Computed values

At the B2GP-PLYP-D3(BJ)//ωB97X-D3(BJ) level, the gas-phase dissociative electron attachment e⁻ + Rh(hfac)(cod) → Rh(hfac)⁻ + cod (cod: 1,5-cyclooctadiene, hfac: hexafluoroacetylacetonato) (remark: not checked against measurements) shows a thermochemical threshold energy at 0 K of 2.81 eV.
According to B2GP-PLYP-D3(BJ)//ωB97X-D3(BJ), gaseous SiH3(CH2SiMe3) (name: (trimethylsilylmethyl)silane) (remark: not checked against measurements) has a vertical ionization energy of 10.14 eV and an adiabatic ionization energy of 9.19 eV.
According to PBEsol + Landauer transport, Ta at the coherent Σ3 (112)[1-10] twin STGB of Mo (bcc) (taking the place of molybdenum atoms, 8.22 solute atoms per square nanometre) (remark: the same calculation in r2SCAN missed its lab check on pure metals' clean boundaries; the solute hardly binds there; the solute's site lies off the boundary plane; may not be converged) has a specific resistance added to the clean boundary's of 0.232 fΩ m², a specific resistance of 0.881 fΩ m², a mean electron reflection probability of 52.2 % and a Landauer conductance per area of 0.5927 ×10¹⁵ S/m².
According to ωB97M-V without VV10//ωB97X-D3(BJ), gaseous InH3(py) (name: trihydrido(pyridine)indium) (remark: not checked against measurements) has a mean static electronic polarizability of 15.9 Å³.
At the HSE06 on r2SCAN geometries level, an O atom (bonded to 1 In and 2 Ga; to 1 In, 2 Ga and 1 Zn without the defect; 3.16 Å from the defect) at interstitial H (charge -1; as a hydroxyl; nearest metals Zn at 2.5 Å, Ga at 2.5 Å, In at 2.7 Å, In at 2.8 Å and Ga at 3.0 Å) in amorphous mixed oxide of indium, gallium and zinc in the atomic proportions 3:2:1 (remark: such values missed their lab check; a learned potential made the glass; metals trap two of the electrons, and in HSE06 such forms are almost never as stable as charge +1) shows a quadrupole coupling C_Q of ¹⁷O of 5.31 MHz.
At the harmonic transition-state theory on optB88-vdW//rev-vdW-DF2 level, the reaction hfac* → CF3C(O)CC(CF3)O* + H* on Al-terminated θ-CuAl2(001) (hfac: hexafluoroacetylacetonate) (remark: the same calculation in rev-vdW-DF2 missed its lab check on barriers; the saddle has no imaginary mode on a rigid slab; the surface itself rearranges; a much lower path may exist) shows a log10 of the backward rate constant in s⁻¹ (300 °C, per site at unit coverages) of 1.4.
At the rev-vdW-DF2//r2SCAN+rVV10 level, the reaction Hf(NMe2)4 → C8H23HfN4* + H* (by C-H scission; Hf(NMe2)4 = tetrakis(dimethylamido)hafnium) at a full inhibitor layer of iodoethane (bound by EtI → C2H5* + I*; 2.7 per nm²) on clean Cu(111) (1.48 nm² surface unit cell) (remark: not checked against measurements; a product has no bond to the surface, and might desorb; the inhibitors move aside, over an unknown barrier) shows a reaction energy (from the separated reactants to the adsorbed products) of 0.17 eV.
At the r2SCAN-D4//ωB97X-D3(BJ) level, dissociative electron ionisation of an isolated MoFCl₃ molecule giving neutral MoCl₃, F⁺ and 2 outgoing electrons (remark: not checked against measurements) shows a thermochemical threshold energy at 0 K of 22.39 eV.
At the ωB97X-D3(BJ) level, gaseous Ru(SiH2CH3)Cp(CO)2 shows a dipole moment of 3.21 D.
According to r²SCAN, the nearest metal to an H on metal at interstitial H (charge -1) in amorphous mixed oxide of indium, gallium and zinc in the atomic proportions 1:4:1 (remark: such values missed their lab check; a learned potential made the glass; some sites include a lasting rearrangement of the glass; most sites probably have a lower form) has a size of the quadrupole coupling C_Q of ⁷¹Ga (mean over 6 sites where that is Ga) of 19.3 MHz, a size of the quadrupole coupling C_Q of ⁷¹Ga (lowest of 6 sites where that is Ga) of 10.5 MHz, a size of the quadrupole coupling C_Q of ⁷¹Ga (highest of 6 sites where that is Ga) of 23.5 MHz and a scatter (1σ) of the size of the quadrupole coupling C_Q of ⁷¹Ga (over 6 sites where that is Ga) of 5.2 MHz.
At the optB88-vdW//rev-vdW-DF2 level, the CHC(C)OH adsorbate on Ir(211) (remark: the same calculation in rev-vdW-DF2 missed its lab check) shows a formation energy (against CH4(g), H2O(g) and H2(g)) of 2.52 eV.
According to DLPNO-CCSD(T)/CBS//B3LYP-D4 plus ωB97M-V/SMD solvation, the aqueous oxidation of the Si-C bond of SiF3-CH3 (a cluster model of a low-k organosilicate) by HO2⁻ (3 further explicit waters, etchant at 1 mol/L, multistep oxidation) (remark: this method missed its lab check; no saddle was found, so a constrained structure stands in for it; in ωB97M-V/SMD it lies below a neighboring minimum, so is no barrier from that side; a structure keeps a stray imaginary mode) has a Gibbs energy of the first transition state relative to the separated reactants (Si-O forms, 25 °C) of 20.7 kJ/mol.
According to RPBE//r2SCAN+rVV10, the reaction Ru(EtCp)(NC4H4) → Ru(EtCp)* + NC4H4* (Ru(EtCp)(NC4H4) = (ethylcyclopentadienyl)(pyrrolyl)ruthenium) on bare Co(0001) (0.84 nm² cell) (remark: r2SCAN+rVV10 missed its lab check on barriers; crowded by its periodic images; from a constrained structure, not a true saddle; the adsorbed molecule has a nearly broken bond) has an activation barrier (from the adsorbed state) of 0.65 eV.
At the r2SCAN-D4/SMD//B3LYP-D4 level, neutral aqueous hydrolysis of Ti(OH)₃–OTi(OH)₃ (a cluster mimicking TiO₂) at the Ti–O bond (+3 explicit H2O, pure H2O, hydrolysis) (remark: this method missed its lab check; includes the metal's uptake of water; the metal may hold too few waters; forms with a further bridge, which can be much lower, were left out) shows a Gibbs energy of the reactant complex relative to the separated reactants (25 °C) of -6.4 kJ/mol, a Gibbs energy of the transition state relative to the separated reactants (Ti-O breaks, 25 °C) of 39.0 kJ/mol and a Gibbs energy of the product complex relative to the separated reactants (25 °C) of 25.4 kJ/mol.
At the HSE06 (relaxed in HSE06) level, the N_O defect in a-In-Ga-Zn-O with a cation ratio of In:Ga:Zn = 3:1:1 (remark: a learned potential made the glass; not checked against measurements, and a related check on crystals missed; the sites that gave a value needn't be typical) shows a standard deviation over sites of the reaction energy of filling the O vacancy (from ½N2, charge +2 when empty and -1 when filled, Fermi level at the conduction band minimum) of 1.00 eV.
At the transition-state theory on HSE06-D3(BJ)//r2SCAN+rVV10 level, bis(cyclopentadienyl)ruthenium adsorbed on hydroxylated monoclinic ZrO₂(-111) with 4.5 bridging OH nm⁻² (1.33 nm² surface unit cell) (remark: not checked against measurements) shows a Arrhenius activation energy of molecular desorption (250 °C) of 0.95 eV, a log10 of the rate constant of molecular desorption in s⁻¹ (150 °C) of 5.3, a log10 of the rate constant of molecular desorption in s⁻¹ (250 °C) of 7.5, a log10 of the rate constant of molecular desorption in s⁻¹ (350 °C) of 9.0 and a log10 of the rate constant of molecular desorption in s⁻¹ (450 °C) of 10.0.
According to HSE06-D3(BJ)//r2SCAN+rVV10, the reaction Ga (adatom) + Si (top layer) → Ga (top layer) + Si (adatom) (incorporation of an adatom) on clean Si(001)-(2×1) surface, εxx = εyy = +1.5% (surface cell area 2.44 nm²) (remark: not checked against measurements) has an incorporation energy (negative if favourable) of 0.05 eV.
At the HSE06 level, Hf-site Tc in monoclinic hafnium dioxide [P21/c, no. 14] (lowest-energy configuration for each charge state) (remark: the supercell may bias an open shell's anisotropy; not checked against measurements) shows a slope of the formation energy with tensile biaxial strain in the (001) plane (charge 0) of 84 meV/% and a slope of the formation energy with tensile strain under uniaxial stress along [100] (charge 0) of 3 meV/%.
According to HSE06 on r2SCAN geometries, an O atom (bonded to 2 In, 1 Ga and 1 Zn at 1.84 to 2.29 Å) in amorphous mixed oxide of indium, gallium and zinc in the atomic proportions 3:1:2 (melt-quench model no. 1, without defects) (remark: such values missed their lab check; a learned potential made the glass) has a quadrupole coupling C_Q of ¹⁷O of -2.98 MHz.
According to r²SCAN, F-43m 3C-SiC with 0.926% Ga occupancy of the Si site (4.5×10²⁰ cm⁻³) (non-SOC calculation, ordered array of neutral impurities, host at its undoped r2SCAN lattice constants) (remark: not checked against measurements) has a band velocity relative to the undoped band's (corrected for the array's band folding, at the Fermi surface) of 0.91, a spectral weight kept by the unfolded band (at the Fermi surface) of 71 %, a share of the band on Ga (at the Fermi surface) of 3.8 % and a share of the band on the replaced atom before doping (at the Fermi surface) of 0.3 %.
At the HSE06 ΔSCF on r2SCAN+rVV10 geometries level, a C atom (in C2H6N; bonded to 3 H and N; one of 2 alike) of the adsorbed product of the step SiMe3(NMe2) → SiMe3* + NMe2* on bare Si(100), with buckled dimers (p(2×2)) (coverage 0.85 per nm²) (remark: its lab check passed, but had no case like this; the product may have lower forms) shows a core-level C 1s binding energy (from the vacuum level of the adsorbate-free surface, calibrated to one measured line) of 290.22 eV.
At the r2SCAN + harmonic transition-state theory level, a Si dangling bond (backed by two Si and one O) near the interface of HfO2/SiO2 on Si(001) (0.5 Å into the Si from interface 4, the lower (001) face of Si against SiO2, total charge -1, reaction: Si-H + H in a bond of the channel → bare Si + H2) (remark: one path at one site in one model; the bonds that change differ from those named; only H's modes are counted; no tunnelling; the same calculation in HSE06 missed its lab check) shows a kinetic isotope effect on the forward rate, hydrogen over deuterium (at 125 °C) of 3.3 and a kinetic isotope effect on the forward rate, hydrogen over deuterium (at 400 °C) of 2.1.
At the rev-vdW-DF2 level, S in place of one Al atom 2.5 Å below the Al/Sc-terminated Al3Sc(111) surface shows a height of S above the clean surface's top atoms of -2.55 Å, a displacement of S from the lattice site of 0.13 Å, a distance from S to the nearest Sc of 2.58 Å, a distance from S to the nearest Al of 2.88 Å, a Bader charge of S of -1.36 e and a largest displacement of a host atom of 0.36 Å.
According to r2SCAN+rVV10, the reaction [C4H8O]* + Ru(dmbd)(CO)3 → [C4H8O]Ru(dmbd)(CO)2* + CO (Ru(dmbd)(CO)3 = tricarbonyl(2,3-dimethylbutadiene)ruthenium) at a full inhibitor layer of butanal (bound by butanal → C4H8O*; 0.9 per nm²) on amorphous Si₃N₄ with surface densities of 4.3 NH₂ and 4.3 NH per nm² (1.16 nm² surface unit cell) (remark: not checked against measurements; a spectator ligand has slipped on or left its metal; its edge-sharing tetrahedra may be unusually reactive; one patch of a glass that a learned potential made; the slab has a lower form) has a reaction energy (from the separated reactants to the adsorbed products) of 1.78 eV and a reaction energy (from the separated reactants to the separated products) of 2.00 eV.